DFT results

Within r2SCAN, the Ag_Zn defect in rhombohedral SrPtCuZn in R3m, No. 160 (1 in every 8 substituted) is found to have a lattice parameter along the a axis of 4.367 Å, a c of 15.67 Å, an average nearest-neighbor distance at the 6-coordinate dopant site of 2.620 Å and an atomic volume change ΔΩ/Ω0 of 0.663 %. Within r2SCAN, the Mg_Al defect (next to 9 Al and 3 Mn) in gamma2-Mn5Al8 (1 in every 16 substituted) is found to have a lattice parameter along the a axis of 13.00 Å, a c of 7.853 Å, an average nearest-neighbor distance at the 12-coordinate dopant site of 2.716 Å and an atomic volume change ΔΩ/Ω0 of 2.897 %. Within HSE06, tetragonal indium arsenate in I41/amd, No. 141 is found to have a lattice parameter along the a axis of 6.849 Å, a c of 6.206 Å, a density ρ of 5.788 g/cm3, a nearest-neighbor distance averaged over all atoms of 1.777 Å and a minimum distance between any two atoms of 1.691 Å. Within r2SCAN+D3(BJ), the Se_S defect (site 1 of 2) in orthorhombic arsenic monosulfide in P212121, No. 19 (1 in every 16 substituted) is found to have a lattice parameter along the a axis of 5.507 Å, a unit-cell parameter b of 8.391 Å, a c of 9.662 Å, an average nearest-neighbor distance at the 2-coordinate dopant site of 2.413 Å and an atomic volume change ΔΩ/Ω0 of 0.635 %.